Simulation summary

crystal, method, remark, real part of the refractive index at 1550 nm
"melt-quenched amorphous Ge–Sb–Se–S (23 at.% Ge, 21 at.% Sb, 26 at.% Se and 30 at.% S)", r2SCAN with HSE06's shift, a learned potential made the glass, 2.894
"melt-quenched amorphous Ag–Sn–Te (15 at.% Ag, 10 at.% Sn and 75 at.% Te)", r2SCAN with HSE06's shift, a learned potential made the glass, 5.268
"melt-quenched amorphous Ge–Te–S (50 at.% Ge, 45 at.% Te and 5 at.% S)", r2SCAN with HSE06's shift, a learned potential made the glass, 4.688
amorphous Sb35Ge8Se57, r2SCAN with HSE06's shift, a learned potential made the glass, 3.347
"melt-quenched amorphous P–Te–Se (14 at.% P, 39 at.% Te and 47 at.% Se)", r2SCAN with HSE06's shift, a learned potential made the glass, 3.676
"melt-quenched amorphous Ge–Te–Se (25 at.% Ge, 15 at.% Te and 60 at.% Se)", r2SCAN with HSE06's shift, a learned potential made the glass, 2.678
amorphous Ge40Te50Se10, r2SCAN with HSE06's shift, a learned potential made the glass, 4.358
melt-quenched amorphous Ge–Se (18 at.% Ge and 82 at.% Se), r2SCAN with HSE06's shift, a learned potential made the glass, 2.509
amorphous Ge27As23Sb18Te32, r2SCAN with HSE06's shift, a learned potential made the glass, 4.926
"melt-quenched amorphous Sb–Te–Se (6 at.% Sb, 67 at.% Te and 27 at.% Se)", r2SCAN with HSE06's shift, a learned potential made the glass, 4.654
"melt-quenched amorphous Ge–Sb–Te–Se (6 at.% Ge, 32 at.% Sb, 12 at.% Te and 50 at.% Se)", r2SCAN with HSE06's shift, a learned potential made the glass, 3.339
"melt-quenched amorphous Ge–Si–Se–S (25 at.% Ge, 8 at.% Si, 24 at.% Se and 43 at.% S)", r2SCAN with HSE06's shift, a learned potential made the glass, 2.139
"melt-quenched amorphous Ge–Te–Se–S (30 at.% Ge, 20 at.% Te, 5 at.% Se and 45 at.% S)", r2SCAN with HSE06's shift, a learned potential made the glass, 2.537
melt-quenched amorphous SbSeS (atomic ratio Sb:Se:S = 40:30:30), r2SCAN with HSE06's shift, a learned potential made the glass, 3.038
"melt-quenched amorphous As–Sb–Te–Se (5 at.% As, 35 at.% Sb, 25 at.% Te and 35 at.% Se)", r2SCAN with HSE06's shift, a learned potential made the glass, 3.920
"melt-quenched amorphous Ge–Sb–Se–S (10 at.% Ge, 57 at.% Sb, 28 at.% Se and 5 at.% S)", r2SCAN with HSE06's shift, a learned potential made the glass, 4.859
amorphous Ge30Te45Se25, r2SCAN with HSE06's shift, a learned potential made the glass, 3.563
melt-quenched amorphous PTeSe (atomic ratio P:Te:Se = 10:30:60), r2SCAN with HSE06's shift, a learned potential made the glass, 3.629
"melt-quenched amorphous Sb–Te–Se (40 at.% Sb, 12 at.% Te and 48 at.% Se)", r2SCAN with HSE06's shift, a learned potential made the glass, 3.587
"melt-quenched amorphous Ge–Sb–Se (7 at.% Ge, 25 at.% Sb and 68 at.% Se)", r2SCAN with HSE06's shift, a learned potential made the glass, 3.032
amorphous Sb42Ge20Sn8Se30, r2SCAN with HSE06's shift, a learned potential made the glass, 5.170
melt-quenched amorphous Sb–Te (53 at.% Sb and 47 at.% Te), r2SCAN with HSE06's shift, a learned potential made the glass, 5.468
"melt-quenched amorphous As–Sb–Te (50 at.% As, 18 at.% Sb and 32 at.% Te)", r2SCAN with HSE06's shift, a learned potential made the glass, 4.977
"melt-quenched amorphous In–Si–Se (20 at.% In, 14 at.% Si and 66 at.% Se)", r2SCAN with HSE06's shift, a learned potential made the glass, 2.478